{"compound": "bare rutile SnO2(110)", "system": "ordered monolayer of the carboxylic acid C7H6O2 (R-COOH → RCOO* + H*, R = phenyl, H* on a surface anion), coverage 2.33 molecules nm⁻², 1 per surface cell", "method": "rev-vdW-DF2", "remark": "this kind of calculation missed its lab check; sensitive to the slab's thickness; such tilts were far too large", "angle between the chain axis and the surface normal [deg]": 16}
{"compound": "α-cristobalite SiO2(101) with 4.9 single silanols per nm²", "system": "etch step (*O)3SiF + HF(g) + H2O(g) → (*O)2SiF2 + *OH + H2O(g) (HF breaking the Si-O back bond, with H2O as the proton's relay; biaxially strained by +4%), 1.76 nm² cell", "method": "ωB97M-V//r2SCAN+rVV10 with a CCSD(T) cluster correction", "remark": "r2SCAN+rVV10 missed its lab check on barriers", "barrier height measured from the adsorbed state [eV]": 1.12, "ETS − E_separated reactants [eV]": -0.08, "ETS − E_products(ads) [eV]": 0.80, "overall energy barrier, desorption included (largest energy rise from any state to any later state) [eV]": 1.12}
{"compound": "TaN (tantalum nitride)", "space_group": "#189", "system": "Mg_Ta, lowest of the nonequivalent sites, elemental-reference or zero-vacancy-energy bounds for the rich limits, equilibrium with other compounds disregarded", "method": "optB86b-vdW on r2SCAN geometries", "remark": "not checked against measurements; may not be converged with the cell's size", "solution energy of Mg under Ta-rich conditions, relative to bulk Mg [eV]": 0.51, "solution energy of Mg under N-rich conditions, relative to bulk Mg [eV]": -2.18}
{"compound": "amorphous InGaZnO_x (In/Ga/Zn molar ratio 2/3/1)", "system": "O atom (neighbours Zn at 1.96 Å (which has 4 O), In at 2.02 Å (4 O), In at 2.08 Å (5 O)), defect-free quenched configuration #7, spectral broadening 1 eV, measured ZnO peak used as the energy calibration standard", "method": "r2SCAN with half a core hole", "remark": "such values missed their lab check; a learned potential made the glass", "E_peak (O K-edge XAS, peak 5 of 5) [eV]": 546.5}
{"compound": "reaction Zr(N(CH3)2)3Cp(g) + 2 SiCl4(g) + 5 H2(g) → ZrSi2(s) + 3 CH3NCH2(g) + 5/2 C2H4(g) + 8 HCl(g)", "method": "rev-vdW-DF2", "remark": "this method missed its lab check, putting depositions too far uphill", "ΔE_rxn (electronic) [eV]": 9.93, "reaction free energy at 200 °C with each gas at 1 bar [eV]": 5.36, "reaction free energy at 300 °C with each gas at 1 bar [eV]": 4.44, "reaction free energy at 400 °C with each gas at 1 bar [eV]": 3.53}
{"compound": "splitting of adsorbed cyclo[CH(SiCl2)CHCHCHCH] into adsorbed Cp and adsorbed SiCl2 on the Si-terminated (110) facet of Mo5Si3", "method": "rev-vdW-DF2", "stretched Si-C bond length in the TS geometry (bond breaking) [Å]": 2.58, "magnitude of the imaginary frequency at the transition state in the rigid-slab approximation [cm⁻¹]": 185, "transition-state net Bader charge of the adsorbate [e]": -1.25, "zero-point energy contribution to the forward activation barrier [eV]": -0.03}
{"compound": "adlayer of CuCp on Al/Cu-terminated θ-CuAl2(101)", "system": "1.41 nm² surface supercell", "method": "RPBE//rev-vdW-DF2", "remark": "not checked against measurements; may be far too high, as forms that rebuild the surface were set aside", "mean formation energy per adsorbate at 5.0 per nm², against Cu(s), CH4(g) and H2(g) [eV]": 7.50}
{"compound": "elementary step HCOOH* → COOH* + H* on (CH3)3CN-covered Mo(110) with 1.7 preadsorbed (CH3)3CN per nm²", "system": "1.75 nm² surface supercell", "method": "harmonic transition-state theory on rev-vdW-DF2", "remark": "this method missed its lab check on clean surfaces' barriers; any barrier to entering the layer is left out", "log10(sr) at 300 °C, with sr the reactive sticking coefficient without blocking by the layer": 0.0}